Q: What does DFT-r2SCAN give for HfZrNi₄Cu₆ (No. 71)?
A: The average nearest-neighbor distance around Hf (CN = 6) is 2.721 Å.

Task: estimate the PET-OMat-S (machine-learned potential) result for WPtRu (P4/nmm).
Answer: enthalpy of formation -0.06 eV atom⁻¹

Task: estimate the DFT-HSE06 result for Sr₂Mg₂HfScPt₄ (No. 21).
Answer: calculated VBM–CBM gap 0.00 eV

Q: What does DFT (LDA) give for Ba₂PtH₄ (No. 139)?
A: The volume is 16.1 Å3/atom.